Ba5NbN4F2 (space group Amm2), carbon at the nitrogen position (4-fold site), on 1 of 16 sublattice sites by r2SCAN → substitution energy 2.41 eV
In3Al2P3Sb2 (space group Cm), nitrogen at the phosphorus position (site 3 of 3), on 1 of 9 sublattice sites by r2SCAN → substitution energy 0.72 eV
In2Ga2NSb3 (space group C2), sulfur at the nitrogen position, on 1 of 4 sublattice sites by LDA (remark: doubtful: it includes the strain energy of another functional's geometry) → substitution energy -0.78 eV
Sr2Ir2InSi (space group P4mm), hafnium at the strontium position (9-fold site), on 1 of 8 sublattice sites by PBEsol → substitution energy 0.52 eV